First-principles data

1. P21/c-phase HfO2 with an uncompensated oxygen-vacancy concentration of 3.12% of oxygen sites, lattice-matched to the (111) plane of the polar phase at +2% biaxial strain, in its own lowest-energy orientation, Hf32O62 supercell: r2SCAN+rVV10 mean Bader charge of Hf 2.64 e, mean Bader charge of O -1.36 e